Simulation summary

Te_Si at the NiSi2(001)/Si(001) interface, 1.69 x 10^14 cm^-2 by r2SCAN meta-GGA (remark: a lone dopant may differ; an idealized interface; this method failed its lab check) -> energy with respect to the main interfacial site when replacing Si in the silicon interior 0.09 eV, substitutional impurity energy in the seventh atomic plane of silicon, referenced to the principal interface site 0.06 eV, dopant energy on the Si lattice site in the third Si atomic layer from the interface, relative to the primary interface site 0.03 eV, energy change on moving the impurity from the main interface site to a substitutional site in the second atomic layer of Si 0.02 eV, relative energy E_rel on a lattice site in the 1st atomic plane of Si (main interface site taken as zero) 0.19 eV, E(X_Si, interface) − E(X, main interface site) 0.00 eV
PdCoO2–InGaP2(001) interface by r2SCAN with HSE06 band edges (remark: this method failed a lab check: a barrier's change between two contacts on one III–V crystal; this method failed a lab check: a barrier's change between two nitrides or other such compounds on Si or Ge) -> n-type Schottky barrier height 0.18 eV, p-type Schottky barrier height 1.56 eV
Pm-3m SrHg(110) on top of Pnma Sb2S3(100) by r2SCAN+rVV10 -> shortest interatomic distance across the interface 2.77 Å, interface dipole potential step ΔV -1.58 eV
Al0.75In0.25P/GaP0.25As0.75 heterojunction on GaAs(110) by HSE06 + spin-orbit coupling -> CBM of GaP0.25As0.75 relative to Al0.75In0.25P 0.074 eV, VBM of Al0.75In0.25P relative to GaP0.25As0.75 -0.760 eV, calculated band gap E_g of Al0.75In0.25P 2.154 eV, calculated band gap E_g of GaP0.25As0.75 1.468 eV
P63/mmc Ti2GaC(0001) on top of P3221 SiO2(10-10) by r2SCAN+rVV10 -> shortest interatomic distance across the interface 1.99 Å
P63/mmc Ti2GaC(0001) on top of F-43m AlP(110) by r2SCAN+rVV10 -> shortest interatomic distance across the interface 2.50 Å, interface dipole potential step ΔV 0.33 eV
ReSi–AlGaAs2(001) interface by r2SCAN meta-GGA -> interfacial energy 1.67 J/m²
Pnma BaCO3(001) on top of C2/c BiVO4(11-1) by r2SCAN+rVV10 -> interface separation energy 0.80 J/m², shortest interatomic distance across the interface 2.64 Å, interface dipole potential step ΔV -1.74 eV
Pnma YF3(101) with a P63/mmc NiSb(0001) overlayer by r2SCAN+rVV10 with HSE06 band edges (remark: this method failed a lab check: a barrier's change between two metals on one substrate) -> n-type Schottky barrier height 3.09 eV, p-type Schottky barrier height 7.23 eV
P21/c La2Si2O7(001) on Pnma GeSe(100) by r2SCAN+rVV10 with HSE06 band edges -> VBM of La2Si2O7 relative to GeSe -2.56 eV, CBM of La2Si2O7 relative to GeSe 3.06 eV
Pm-3m TaIr3(100) on I4/mmm Gd2BiO2(001) by r2SCAN+rVV10 -> interface separation energy 4.10 J/m², shortest interatomic distance across the interface 2.76 Å, contact potential difference Φ(TaIr3) − Φ(Gd2BiO2) -0.29 eV
Hf(0001) coating on fluorite-type ThO2(111) by r2SCAN+rVV10 (remark: this method failed a lab check: a work of adhesion's change between two substrates) -> work of interfacial separation per unit area 1.56 J/m², W_ad (capped at 2γ_metal) 1.56 J/m², equilibrium wetting angle θ_eq 106 degrees